First-principles data

According to hybrid DFT (HSE06), a neutral H interstitial in RhNi [I41/amd] (36-atom cell, Rh-rich) (remark: doubtful: it includes the strain energy of another functional's geometry) has a formation energy E_f of 0.03 eV. According to rev-vdW-DF2, neutral Mo_Sn (site 1 of 2) in orthorhombic MoNbS8Sn2 [Pmm2, #25] (pure-element reservoirs, 24-atom supercell) (remark: doubtful: it includes the strain energy of another functional's geometry) has a formation energy E_f of -2.00 eV. At the DFT (PBEsol) level, neutral Pt_Pd (site 1 of 7) in orthorhombic CuPd14Pt [Amm2, #38] (pure-element reservoirs, 48-atom supercell) shows a formation energy E_f of -0.14 eV. At the hybrid DFT (HSE06) level, a neutral Sc-on-Pt antisite in Sc5PtPd2 [Fmmm] (32-atom cell, from the pure elements) (remark: doubtful: it includes the strain energy of another functional's geometry) shows a formation energy E_f of 3.83 eV. At the r2SCAN+D4 level, neutral V_Br in monoclinic HgC4N2H4Br2 [C2/m, #12] (pure-element reservoirs, 26-atom supercell) (remark: doubtful: it includes the strain energy of another functional's geometry) shows a formation energy E_f of 2.40 eV. According to hybrid DFT (HSE06), neutral V_W in orthorhombic Ir3Mo2PtW2 [Pmm2, #25] (pure-element reservoirs, 32-atom supercell) (remark: doubtful: it includes the strain energy of another functional's geometry) has a formation energy E_f of 3.94 eV. According to hybrid DFT (HSE06), neutral Ca_i in monoclinic Br4CaSn [C2/m, #12] (pure-element reservoirs, 36-atom supercell) (remark: doubtful: it includes the strain energy of another functional's geometry) has a formation energy E_f of -1.61 eV. At the WC level, neutral V_Au in rhombohedral AuCNb2 [R-3m, #166] (pure-element reservoirs, 28-atom supercell) (remark: doubtful: it includes the strain energy of another functional's geometry) shows a formation energy E_f of 2.43 eV. According to DFT (PBEsol), neutral La_i in tetragonal AuCuGe2La [I-4m2, #119] (pure-element reservoirs, 25-atom supercell) has a formation energy E_f of 3.66 eV. According to DFT (PBEsol), neutral V_S in tetragonal InS4Sc8 [I4/m, #87] (pure-element reservoirs, 26-atom supercell) has a formation energy E_f of 4.40 eV. At the DFT (r2SCAN) level, a neutral Be-on-Zn antisite (site 1 of 4) in Be2Zn4SSe5 [P3m1] (48-atom cell, from the pure elements) shows a formation energy E_f of -0.20 eV. At the DFT (r2SCAN) level, neutral W_Mo in a sheet of MoSe2Te2W (pure-element reservoirs, 36-atom supercell) shows a formation energy E_f of 0.57 eV. According to hybrid DFT (HSE06), a neutral Co vacancy (next to 10 Co and 2 Rh) in RhCo8 [I4/mmm] (27-atom cell, Rh-rich) (remark: doubtful: it includes the strain energy of another functional's geometry) has a formation energy E_f of 1.25 eV. At the hybrid DFT (HSE06) level, a neutral Sc-on-Ge antisite in ScZn2Ge [P4/mmm] (32-atom cell, from the pure elements) (remark: doubtful: it includes the strain energy of another functional's geometry) shows a formation energy E_f of 2.04 eV. According to DFT (PBEsol), neutral Mg_Ga (9-fold site) in hexagonal BaGa4Mg6 [P-6m2, #187] (pure-element reservoirs, 33-atom supercell) has a formation energy E_f of 1.43 eV. According to hybrid DFT (HSE06), neutral H_i in tetragonal Ga2PtZr2 [P4/mbm, #127] (pure-element reservoirs, 30-atom supercell) (remark: doubtful: it includes the strain energy of another functional's geometry) has a formation energy E_f of -0.35 eV. At the SCAN+rVV10 level, neutral V_Br (6-fold site) in tetragonal Br5GaK4 [I4, #79] (pure-element reservoirs, 30-atom supercell) (remark: doubtful: it includes the strain energy of another functional's geometry) shows a formation energy E_f of 4.16 eV. According to DFT (r2SCAN), neutral V_H in tetragonal FH2K3 [I4/mmm, #139] (pure-element reservoirs, 30-atom supercell) has a formation energy E_f of 1.20 eV. According to DFT (r2SCAN), a neutral Ru-on-Ag antisite (next to 8 Ag and 4 Ru) in VRuAg2 [P4/nmm] (32-atom cell, from the pure elements) has a formation energy E_f of 1.23 eV. According to DFT (PBEsol), neutral As_In (site 1 of 4) in rhombohedral As7In8Sb [R3, #146] (pure-element reservoirs, 32-atom supercell) has a formation energy E_f of 0.88 eV. At the hybrid DFT (HSE06) level, a neutral Te vacancy in LiCu3TiTe4 [P-43m] (36-atom cell, from the pure elements) (remark: doubtful: it includes the strain energy of another functional's geometry) shows a formation energy E_f of 3.67 eV. At the GAM level, a neutral Ni vacancy in TiNiZnIn [F-43m] (32-atom cell, from the pure elements) (remark: doubtful: it includes the strain energy of another functional's geometry) shows a formation energy E_f of 2.22 eV. According to r2SCAN+D3(BJ), a neutral Zn vacancy (site 3 of 3) in CaAg2Zn9 [C2/m] (36-atom cell, from the pure elements) (remark: doubtful: a label or description may not fit the structure that was computed) has a formation energy E_f of 0.40 eV. According to DFT (r2SCAN), neutral V_Sr (16-fold site) in monoclinic Al2Pd7Sr3 [C2/m, #12] (pure-element reservoirs, 36-atom supercell) (remark: doubtful) has a formation energy E_f of 1.78 eV.